DFT (PBEsol) run on Cd2MgS3 (P3m1), (11-20) surface, 6.1 Å film finished: surface energy = 0.52 J/m²
DFT-LDA run on CrPtTe2 (P-3m1, no. 164) (remark: doubtful: it includes the strain energy of another functional's geometry) finished: formation energy = 0.02 eV per atom
SCAN run on W2MoSi6 (C222, no. 21), (001) face, 6.6 Å film (remark: doubtful: it includes the strain energy of another functional's geometry) finished: surface energy = 2.29 J/m²
DFT (PBEsol) run on wurtzite GaN (P63mc), Zn substituting for Ga, 25% Zn (remark: doubtful) finished: net spin moment of the cell = 0.220 μB, largest spin moment on one atom = 0.059 μB
r2SCAN meta-GGA run on BaCl2 (P-62m) finished: formation energy = -2.95 eV per atom [measured: BaCl2 (Pnma): formation enthalpy = -205.6 kcal/mol, or -2.972 eV/atom (298 K)]
DFT (PBE) run on Mg3ZnO4 (Pm-3m, no. 221), neutral zinc vacancy defect, 32-atom cell, from the pure elements finished: formation energy = 3.67 eV
DFT (PBEsol) run on Ti2TaNbRu4 (R-3m, no. 166), tungsten replacing niobium, 1 in 4 finished: density of states within about 0.4 eV of the Fermi level = 1.107 states/eV per atom
DFT (PBEsol) run on Nb2C (P-3m1, no. 164), (10-10) face, 10.8 Å film finished: work function = 3.34 eV